Computed values

Calculations on thermal ALD of ZrAl3 on Al-terminated D023-ZrAl3(110) from Zr(N(CH3)2)4, then AlI3, then H2 (doses: 10 Pa for 2 s then 100 Pa for 10 s then 100 Pa for 10 s, with 5 s purges) with a mean-field microkinetic model on RPBE//rev-vdW-DF2 (worse than guessing on published processes) (remark: this model missed its lab check; growth from the precursor alone may be false; the model has no sink for the precursor's carbon, so any that stays limits growth; saturation is unsure, as dense layers rebuild the surface; no growth of ZrAl3; that may be false, as this functional puts deposition too far uphill) yield a net GPC (Al, 100 °C) of 0.00 atoms/nm², a net GPC (Zr, 100 °C) of 0.00 atoms/nm², a net GPC (Al, 200 °C) of -0.053 atoms/nm² and a net GPC (Zr, 200 °C) of -0.018 atoms/nm².

Calculations on thermal ALD of NiAl on Al/Ni-terminated NiAl(110) from Ni(iPr-dad)2, then Al(C2H5)3 (doses: 10 Pa for 2 s then 100 Pa for 10 s, with 5 s purges, iPr-dad: 1,4-diisopropyl-1,4-diazabutadiene) with a mean-field microkinetic model on RPBE//rev-vdW-DF2 (worse than guessing on published processes) (remark: this model missed its lab check; the model has no sink for the precursor's carbon, so any that stays limits growth; no growth of NiAl, with solid C favoured; that may be false, as this functional puts deposition too far uphill) yield a net GPC (Al, 300 °C) of 0.00 atoms/nm² and a net GPC (Ni, 300 °C) of 0.00 atoms/nm².